formula & system & theory & remark & result \\
\hline
cubic BN (F-43m) doped with Se on 6.25% of the N sites (5.3×10²¹ cm⁻³) & neutral dopants in a periodic supercell, undoped r2SCAN lattice parameters, without SOC & HSE06 on r2SCAN geometries & this method missed its lab check & optical effective mass (undoped host with as many electrons in rigid bands) 0.468 m_e; unscreened plasma energy (undoped host with as many electrons in rigid bands) 3.96 eV \\
Te-site-doped 2H-MoTe2 (P63/mmc) with an atomic ratio I/(Te + I) of 1% (2.6×10²⁰ cm⁻³) & layered bulk crystal, periodic neutral dopants, pristine r2SCAN+rVV10 cell, no SOC & LAK on r2SCAN+rVV10 geometries & the same calculation in HSE06 missed its lab check & optical effective mass (undoped host with as many electrons in rigid bands) 0.571 m_e; unscreened plasma energy (undoped host with as many electrons in rigid bands) 0.792 eV \\
InAlP2 (P-4m2) with Be on 6.25% of the In sites (6.8×10²⁰ cm⁻³) & ordered alloy, periodic array of neutral dopants, at the undoped r2SCAN lattice, no spin-orbit coupling & TASK on r2SCAN geometries & the same calculation in HSE06 missed its lab check & optical effective mass (undoped host with as many holes in jellium) 0.651 m_e; unscreened plasma energy (undoped host with as many holes in jellium) 1.20 eV \\
Se-site-doped 2H-WSe2 (P63/mmc) with an atomic ratio P/(Se + P) of 2.08% (6.7×10²⁰ cm⁻³) & layered bulk crystal, periodic neutral dopants, pristine r2SCAN+rVV10 cell, no SOC & HSE06 on r2SCAN+rVV10 geometries & this method missed its lab check; the sampled k-points may miss some valleys & optical effective mass (undoped host with as many holes in jellium) 0.757 m_e; unscreened plasma energy (undoped host with as many holes in jellium) 1.11 eV \\